DFT results

| compound | symmetry | case | theory | maximum local spin moment [Bohr magnetons] |
|---|---|---|---|---|
| BaMnGa3 | #123 | - | PBE0 | 3.252 |
| potassium hexabromoosmate(IV) | #12 | (110)-oriented surface, 5.9-Å-thick slab | HSE06 hybrid DFT | 1.490 |